Calculated properties

Sc₂AlN [C2/c], element: Al; DFT (r2SCAN); average binding energy per Al atom in the voids -0.09 eV; average aluminum insertion voltage -0.03 V; volume expansion upon Al insertion 5.1 %; inserted Al per f.u. 0.33; ΔE vs. competing phases (Al-filled host) 155 meV atom⁻¹